First-principles data

PBEsol predicts that the band of the umbrella of SiH3 bonded to Si (one mode per cell) at the reacting site after the step SiH4(g) → SiH3* + H* (at an adatom and the nearest rest atom (bare Si and bare Si)) on clean Si(111)-2×2 with adatoms (A_cell = 1.5 nm²) (remark: the product may have lower forms) has a harmonic frequency of 799 cm^-1.

r2SCAN+rVV10 predicts that the band of the antisymmetric N-H stretch of weakly hydrogen-bonded NH2 bonded to Si (3 modes per cell) at the reacting site before the step N-H* + Hf(NEtMe)4 → N-Hf(NEtMe)3* + HNEtMe on α-cristobalite SiO2(101) at a coverage of 4.9 NH2 nm⁻² (A_cell = 1.6 nm²) (remark: such values missed their lab check in r2SCAN+rVV10; one of several forms of this termination) has a harmonic freq. (intensity-weighted avg.) of 3599 cm^-1 and a harmonic frequency ω of the deuterated analog (D for H) of 2647 cm^-1.